Computed values

Q: What does r²SCAN+rVV10 give for Ga4I5In (Immm)?
A: The electron density-of-states effective mass is 0.48 m₀, the effective DOS Nc (T = 300 K) is 8.3e+18 cm^-3, the splitting between the lowest and second-lowest conduction bands is 0.38 eV, the hole effective mass mp* is 0.31 m₀, the DOS effective mass m*_DOS (holes) is 0.53 m₀ and the NV (300 K) is 9.6e+18 cm^-3.